| crystal | space group | case | theory | remark | result |
|---|---|---|---|---|---|
| Co3CuGa4 | Im-3m | - | r2SCAN+rVV10 | - | D$_{calc}$ 9.06 g/cm³; E$_{hull}$ (compound itself excluded from the hull) 49 meV atom⁻¹; cohesive energy 4.05 eV atom⁻¹; DOS at E$_{F}$ 0.31 per eV per atom |
| trigonal B$_{4}$AsP$_{3}$ | P3m1 | - | HSE06 with spin-orbit coupling | - | difference between the direct and fundamental band gaps (HSE06+SOC) 1.71 eV; spin–orbit lowering of the HSE06 gap E$_{g}$ 0.06 eV |
| orthorhombic antiperovskite Ba$_{3}$SiO | - | (010) facet | r2SCAN+rVV10 | from the mean of two faces 0.4 eV apart | semilocal ionisation potential IP = E$_{vac}$ − E$_{V}$ 2.05 eV; EA (semi-local DFT) 1.63 eV |
| hexagonal Ni$_{5}$Cu$_{6}$Ga | P6$_{3}$ | (0001) facet | r2SCAN | on the Ni2Ga side of (0001), nearest to Ni | r2SCAN E$_{act}$ for surface dissociation of H$_{2}$ (gas-phase initial state) 0.1 eV |